compound  space group  case  theory  remark  result
β-Si3N4  P63/m  Tc on Si's site, net spin 0 μB at charge -1 and 1 μB at charge -2  r2SCAN  this method missed its lab check  trap level Et − Ev (-2/-1) 4.09 eV; trap depth Ec − Et (-2/-1) 0.90 eV
rock-salt lead(II) selenide  Fm-3m, #225  interstitial carbon (C_{i})  HSE06  a lower state may be missing; spin-orbit coupling matters here, and is left out; a charge may not be stable; this method missed its lab check  trap level Et − Ev (+2/+4) 0.10 eV; trap depth Ec − Et (+2/+4) 0.62 eV; trap level Et − Ev (0/+2) 0.21 eV; trap depth Ec − Et (0/+2) 0.51 eV; trap level Et − Ev (-2/0) 0.52 eV; trap depth Ec − Et (-2/0) 0.20 eV
tetragonal Al2AsSb  P-4m2, #115  substitutional potassium on the aluminum site (KAl), chemically ordered alloy  HSE06  spin-orbit coupling matters here, and is left out; a charge may not be stable  trap level Et − Ev (0/+1) 0.38 eV; trap depth Ec − Et (0/+1) 0.96 eV; trap level Et − Ev (-1/0) 0.56 eV; trap depth Ec − Et (-1/0) 0.78 eV
boron ad-atom on a single freestanding sheet of 2H-phase MoSe2  -  -  rev-vdW-DF2  the same atoms are lower as another defect; such values missed their lab check  trap level Et − Ev (+1/+2) -0.72 eV; trap depth Ec − Et (+1/+2) 2.21 eV; (+2/+1) charge transition level relative to the vacuum level -6.25 eV; trap level Et − Ev (0/+1) 0.75 eV; trap depth Ec − Et (0/+1) 0.74 eV; (+1/0) charge transition level relative to the vacuum level -4.78 eV
bixbyite indium(III) oxide  Ia-3, #206  nitrogen–magnesium defect pair (NO–MgIn), lowest-energy structure taken separately for each charge  r2SCAN  not checked against measurements  trap level Et − Ev (+1/+2) 1.16 eV; pressure coefficient of ε(+2/+1) − EV -30 meV/GPa; linear pressure coefficient of E_CBM − ε(+2/+1) 63 meV/GPa
ceria (CeO2)  Fm-3m  ruthenium dopant on a cerium site  HSE06  not converged with the cell's size; less sure for a partly filled d or f shell; r2SCAN misplaces the host's 4f levels; a charge may not be stable; the host's gap may be too narrow  trap level Et − Ev (-3/-2) 3.22 eV; trap depth Ec − Et (-3/-2) 0.40 eV
ferroelectric orthorhombic hafnia  -  silicon–scandium defect pair (SiHf–ScHf), lowest-energy structure taken separately for each charge  r2SCAN  not checked against measurements  trap level Et − Ev (-2/-1) 4.17 eV; pressure coefficient of ε(-1/-2) − EV 40 meV/GPa; linear pressure coefficient of E_CBM − ε(-1/-2) -29 meV/GPa
triclinic Ge4SSe3  P-1, #2  substitutional potassium on the germanium site (KGe), ordered alloy, Wyckoff 2i, site coordination 1 S + 2 Se, d_avg = 2.53 Å  r²SCAN+rVV10 with HSE06 band edges + a hydrogenic model with r²SCAN's band mass  this method missed its lab check  trap level Et − Ev (-1/0) 0.04 eV; trap depth Ec − Et (-1/0) 1.41 eV
HfZrO4 (HZO)  Cmmm, #65  substitutional rhodium on the zirconium site (RhZr)  DD-RSH-CAM  less sure for a partly filled d or f shell  trap level Et − Ev (-3/-2) 5.02 eV; trap depth Ec − Et (-3/-2) 1.50 eV
4H-silicon carbide  P63mc, #186  nitrogen–nitrogen defect pair (N_{i}–N_{C}), at the h site of C, total magnetic moment 1 μ_B for q = +1 and 0 μ_B for q = 0, metastable configuration for q = +1  DD-r²SCAN  -  trap level Et − Ev (0/+1) 0.41 eV; trap depth Ec − Et (0/+1) 3.10 eV
alpha-quartz SiO2  P3221  B on Si's site next to interstitial Na, in its lowest form at each charge  DD-r²SCAN  not checked against measurements  trap level Et − Ev (0/+1) 2.90 eV; pressure coefficient of ε(+1/0) − EV -59 meV/GPa; linear pressure coefficient of E_CBM − ε(+1/0) 188 meV/GPa
rutile germania  P42/mnm, #136  interstitial silver (Ag_{i})  G0W0 from r²SCAN + r²SCAN relaxation energies  a lower state may be missing; less sure for a partly filled d or f shell; the host's gap may be too narrow; not converged with the cell's size; not checked against measurements  trap level Et − Ev (+1/+2) 1.67 eV
monoclinic zirconium dioxide  P21/c, #14  strontium–niobium defect pair (SrZr–NbZr), lowest-energy structure taken separately for each charge  HSE06  the pair may not be bound; not checked against measurements  trap level Et − Ev (-3/-2) 4.89 eV; pressure coefficient of ε(-2/-3) − EV 27 meV/GPa; linear pressure coefficient of E_CBM − ε(-2/-3) -31 meV/GPa
alpha-gallium(III) nitride  -  fluorine–cadmium defect pair (F_{i}–Cd_{Ga}), lowest-energy structure taken separately for each charge  DD-r²SCAN  the pair may not be bound; not checked against measurements  trap level Et − Ev (-2/-1) 1.52 eV; pressure coefficient of ε(-1/-2) − EV 4 meV/GPa; linear pressure coefficient of E_CBM − ε(-1/-2) 33 meV/GPa
tetragonal PTO  P4mm, #99  substitutional cadmium on the titanium site (CdTi)  HSE06  the host's gap is unsure  trap level Et − Ev (-2/0) 0.30 eV; trap depth Ec − Et (-2/0) 2.82 eV
β-gallium(III) oxide  C2/m, #12  substitutional vanadium on the gallium site, Ga site surrounded by 6 O atoms averaging 2.00 Å away, m_tot(q = +2) = 0 μB, m_tot(q = +1) = 1 μB, q = +2 not in its ground-state configuration  DD-r²SCAN  -  trap level Et − Ev (+1/+2) 1.38 eV; trap depth Ec − Et (+1/+2) 4.16 eV
C  Fd-3m  Sn on C's site next to a vacancy of C, net spin 2 μB at charge 0 and 1 μB at charge -1  HISS  this method missed its lab check  trap level Et − Ev (-1/0) 2.55 eV; trap depth Ec − Et (-1/0) 3.47 eV
rhombohedral LaAlO3  R-3c  Li on La's site  r²SCAN with HSE06 band edges + a polaron self-interaction correction  r2SCAN misplaces the host's 4f levels; the host's gap may be too narrow; the carriers probably lie mostly on the host's atoms  trap level Et − Ev (-2/-1) 0.98 eV; trap depth Ec − Et (-2/-1) 4.34 eV
galena (lead(II) sulfide)  -  substitutional ruthenium on the lead site (RuPb)  r²SCAN+rVV10 with HSE06 band edges  spin-orbit coupling matters here, and is left out; less sure for a partly filled d or f shell; a charge may not be stable; this method missed its lab check  trap level Et − Ev (+2/+3) 0.03 eV; trap depth Ec − Et (+2/+3) 0.78 eV; trap level Et − Ev (+1/+2) 0.22 eV; trap depth Ec − Et (+1/+2) 0.58 eV
Al7BN8  Cm  interstitial Mo, an ordered alloy  HSE06  a lower state may be missing; less sure for a partly filled d or f shell; the host's gap may be too narrow; this method missed its lab check  trap level Et − Ev (+1/+2) 1.60 eV; trap depth Ec − Et (+1/+2) 3.44 eV; trap level Et − Ev (0/+1) 2.28 eV; trap depth Ec − Et (0/+1) 2.76 eV; trap level Et − Ev (-1/0) 4.09 eV; trap depth Ec − Et (-1/0) 0.96 eV
GaAlSb2  P-4m2  interstitial Fe, an ordered alloy  r²SCAN+rVV10 with HSE06 band edges  a lower state may be missing; spin-orbit coupling matters here, and is left out; less sure for a partly filled d or f shell  trap level Et − Ev (0/+1) 0.81 eV; trap depth Ec − Et (0/+1) 0.28 eV
α-aluminum oxide  R-3c, #167  hydrogen–lanthanum defect pair (H_{i}–La_{Al}), lowest-energy structure taken separately for each charge  r2SCAN  not checked against measurements  trap level Et − Ev (-1/+1) 4.78 eV; pressure coefficient of ε(+1/-1) − EV 8 meV/GPa; linear pressure coefficient of E_CBM − ε(+1/-1) 42 meV/GPa
interstitially incorporated Au in amorphous Si3N4  -  energetically preferred site of each cell, arithmetic mean over cells  r²SCAN+rVV10 on r²SCAN geometries  not checked against measurements; a learned potential made the glass; the guest binds to a flaw of the glass in some cells; charge or spin leaves the guest in some cells; inside a band  trap level Et − Ev (+1/+2) -0.23 eV
interstitially incorporated In in amorphous CaMgSi2O6  -  energetically preferred site of each cell, arithmetic mean over cells  PBEsol on r²SCAN geometries  not checked against measurements; a learned potential made the glass  trap level Et − Ev (+1/+3) 1.71 eV; trap level Et − Ev (0/+1) 3.87 eV